DFT results

According to rev-vdW-DF2, NbMoS₄ (P6̄m2) (+0.75% [112̄0] uniaxial strain) has a density of states within about 0.2 eV of the Fermi level of 0.445 states/eV per atom, an energy relative to the unstrained cell of 0.600 meV/atom and a uniaxial stress, positive in tension of 1.301 GPa.

According to PBE, Hg₃SSeTe (Imm2) has a density of states within about 0.2 eV of the Fermi level of 0.450 states/eV per atom.

At the r2SCAN+D3(BJ) level, GaAl₂Bi₃ (P3m1) (remark: doubtful) shows a density of states within about 0.2 eV of the Fermi level of 0.014 states/eV per atom.

According to PBE, ordered Sn₀.₁₂₅Ge₀.₈₇₅ (Cm) (under an applied pressure of 2 GPa) has a density of states within about 0.2 eV of the Fermi level of 0.031 states/eV per atom.

At the PBEsol level, TaTiSi₂ (R3̄m) (-3% equibiaxial strain in (0001)) shows a density of states within about 0.2 eV of the Fermi level of 0.541 states/eV per atom, a mean Fermi velocity of 4.318 10⁵ m/s, an energy relative to the unstrained cell of 10.02 meV/atom and a mean in-plane stress, positive in tension of -3.714 GPa.

According to LAK, ReRhPdSn (F4̄3m) (under an applied pressure of 15 GPa) has a density of states within about 0.2 eV of the Fermi level of 0.986 states/eV per atom and a mean Fermi velocity of 2.792 10⁵ m/s.

At the PBEsol level, TiCoSi (P6̄2m) (+2% [11̄00] uniaxial strain) shows a density of states within about 0.2 eV of the Fermi level of 0.788 states/eV per atom, an energy relative to the unstrained cell of 3.786 meV/atom and a uniaxial stress, positive in tension of 4.757 GPa.

According to LDA, YCo₃B₂ (P6/mmm) has a density of states within about 0.2 eV of the Fermi level of 0.574 states/eV per atom.

At the PBEsol level, Na6CSe (P-6m2) shows a density of states within about 0.2 eV of the Fermi level of 0.221 states/eV per atom.

At the rSCAN level, Mn₂NiAg (P4/mmm) shows a density of states within about 0.2 eV of the Fermi level of 0.407 states/eV per atom, a mean Fermi velocity of 5.181 10⁵ m/s, a spin polarisation near the Fermi level of -27.01 % and a largest spin moment on one atom of 3.976 μB.

At the PBEsol level, MgAl (R-3m) (-3% uniaxial strain along [1-100], other dimensions held) shows a density of states within about 0.2 eV of the Fermi level of 0.422 states/eV per atom, a mean Fermi velocity of 11.41 10⁵ m/s, an energy relative to the unstrained cell of 5.405 meV/atom and a uniaxial stress, positive in tension of -3.167 GPa.

According to PBE, ordered Zr₀.₅Ti₀.₅N (R3̄m) has a density of states within about 0.2 eV of the Fermi level of 0.406 states/eV per atom, a mean Fermi velocity of 6.595 10⁵ m/s and an energy relative to the P-6m2 structure of -86.28 meV/atom.